First-principles data

crystal, space group, case, functional, remark, result
bare TiN(100), -, "reaction MoOCl4 → MoOCl3* + Cl*, 1.16 nm² cell", r²SCAN+rVV10, other bonds change too, Bader charge of the reacting Ti atom at the transition state 1.79 e; Bader charge of the reacting Mo atom at the transition state 1.56 e; Bader charge of the reacting Cl atom at the transition state -0.68 e
"atomic Cl adsorbed on bare Ge(111), with adatoms and rest atoms (2×2)", -, coverage 0.60 per nm², rev-vdW-DF2//r²SCAN+rVV10, "the same calculation in r2SCAN+rVV10 missed its lab check; the gap nearly closes, so it's sensitive to the cell and method", adsorption energy (negative if bound) -3.19 eV; adsorption energy (against half a free Cl2 molecule) -1.78 eV
H2O adsorbed on bare TiC(100), -, "coverage 0.82 per nm², intact", RPBE, the same calculation in r2SCAN+rVV10 missed its lab check, adsorption energy (negative if bound) -0.25 eV
"interstitial H near the SiO2/Si0.75Ge0.25(001) interface, with Si0.75Ge0.25 strained to match Si", -, "5.4 Å inside a-SiO2 from interface 1, coordinated by 1 O (q = +1) or 1 Si (q = -1)", DFT-r2SCAN, one site in one model; its depth differs with its charge; the same calculation in HSE06 missed its lab check, transition level above valence band of Si0.75Ge0.25 (+1/-1) 0.20 eV
the reaction Ru(cymene)(tmm)(g) + 2 CH3OH(g) → Ru(s) + 7 C2H4(g) + 2 CO(g), -, "cymene: p-cymene, tmm: trimethylenemethane", CCSD(T) with measured sublimation enthalpies, -, reaction enthalpy at 298 K 4.01 eV
Al(C2H5)3 on Al-terminated theta-phase CuAl2(001) with a preadsorbed copper density of 21.9 × 10¹⁴ atoms/cm², -, 1.46 nm² of surface per periodic cell, r²SCAN+rVV10//rev-vdW-DF2, the same calculation in rev-vdW-DF2 missed its lab check on clean surfaces; the surface itself rearranges; the layer rearranges into a lower form than its reference; an adsorbed state may be short-lived; the layer has a lower arrangement that the search missed; the layer is metastable, adsorption energy (negative if bound) -2.56 eV; change in adsorption energy from the clean surface (positive if weaker) -1.22 eV
dissociation of adsorbed CH2NH2 into adsorbed CH2NH and H on Ni(111), -, -, RPBE//rev-vdW-DF2, not checked against measurements, reaction energy (each species adsorbed separately) 0.21 eV
a-Si3N4 surface bearing 4.3 NH2 groups and 4.3 NH groups per nm², -, "reaction [C2H3O2]* + Ru(tmm)(CO)3 → [C2H3O2]Ru(tmm)(CO)2* + CO (Ru(tmm)(CO)3 = tricarbonyl(trimethylenemethane)ruthenium) at a full inhibitor layer of acetic acid (bound by AcOH + NH2* → C2H3O2* + NH3; 4.3 per nm²), lateral cell area 1.16 nm², under 10 Pa of gas", transition-state theory on optB88-vdW//r²SCAN+rVV10, not checked against measurements; an unconfirmed saddle; its edge-sharing tetrahedra may be unusually reactive; one patch of a glass that a learned potential made; the slab has a lower form; with estimated vibrations, "log10 of the net rate per site in s⁻¹, ignoring competing reactions (150 °C) -13.4; log10 of the net rate per site in s⁻¹, ignoring competing reactions (250 °C) -10.9; log10 of the net rate per site in s⁻¹, ignoring competing reactions (350 °C) -9.1"
"dried amorphous SiO2, with strained, exposed Si and 1.4 free OH per nm²", -, "Xe atom (in FXe; bonded to F, and to O of the surface) of reacted XeF2 (split into FXe (on O) and F (on Si)), coverage 0.69 per nm²", HSE06 ΔSCF on r²SCAN+rVV10 geometries, "not checked against measurements; one small patch, and a learned potential made the glass; the surface is metastable, as it has a lower form; other products may be lower; less sure, as electrons probably drifted into a level that the hole pulls down", core-level Xe 3d5/2 binding-energy shift (relative to Xe bonded to 2 F in gaseous XeF2) -1.22 eV
non-crystalline In-Ga oxide of metal composition In:Ga = 3:1, -, "O atom (neighbours Ga at 1.89 Å (which has 5 O), In at 2.16 Å (5 O), In at 2.22 Å (6 O), In at 2.25 Å (5 O); 3.89 Å from the defect) at an O vacancy (charge +2; the missing O was bonded to 1 In and 2 Ga; nearest metals Ga at 2.1 Å, In at 2.3 Å, Ga at 2.8 Å, In at 3.4 Å and Ga at 3.4 Å)", LAK on r²SCAN geometries, such values missed their lab check; a learned potential made the glass; includes a lasting rearrangement of the glass, quadrupole coupling C_Q of ¹⁷O -2.13 MHz; field-gradient asymmetry η 0.61
H/Si(110) (1 H on each first-layer Si), -, "reaction Si-H* + SnCl4 → Si-Cl* + SnHCl3, cell footprint 1.25 nm²", optB88-vdW//r²SCAN+rVV10, not checked against measurements, reaction energy (from the separated reactants to the adsorbed products) -0.59 eV; reaction energy (from the separated reactants to the separated products) -0.23 eV; desorption energy of the gaseous product 0.37 eV
AlI3, "P21/c, no. 14", -, RPBE//rev-vdW-DF2, not checked against measurements, energy of formation (from solid Al and I₂ gas) -0.69 eV/atom
wurtzite AlN with In on 33.3% of the cation sites, -, "(0001) film at +1% biaxial strain, one quasi-random Al32In16N48 cell, lowest unconstrained path found for polarization reversal in 48 formula units", r²SCAN+rVV10, -, volume per cation site (at the transition state) 24.57 Å³; c/a ratio (at the transition state) 1.617; calculated band gap (at the transition state) 2.09 eV
a free-standing (111) film of 8 cation layers cut from monoclinic (P21/c) Hf0.5Zr0.5O2, -, "Hf and Zr in alternate planes, with 4 × (O replaced by 2 F) on each face per 49 Å² cell", r²SCAN+rVV10, not checked against measurements, mean bond length of O bound to 3 cations (at the face with the lower vacuum level) 2.06 Å; mean Bader charge of O bound to 3 cations (at the face with the lower vacuum level) -1.27 e; mean bond length of O bound to 4 cations (at the face with the lower vacuum level) 2.22 Å; mean Bader charge of O bound to 4 cations (at the face with the lower vacuum level) -1.35 e
gas-phase ion-pair formation e⁻ + MoO2Cl(OEt) → MoOCl(OEt)⁺ + O⁻ + e⁻, -, -, B2GP-PLYP-D3(BJ)//ωB97X-D3(BJ), not checked against measurements, thermochemical threshold energy at 0 K 13.09 eV
the reaction CH3CCHCH* → CH2CCHCH* + H* on Si-terminated PtSi(011) (axes b < a < c), -, -, harmonic transition-state theory on r²SCAN+rVV10//rev-vdW-DF2, the same calculation in rev-vdW-DF2 missed its lab check on barriers, "log10 of the forward rate constant in s⁻¹ (200 °C) 1.0; log10 of the forward rate constant in s⁻¹ (300 °C) 3.1; log10 of the forward rate constant in s⁻¹ (400 °C) 4.5; log10 of the backward rate constant in s⁻¹ (300 °C, per site at unit coverages) 0.0"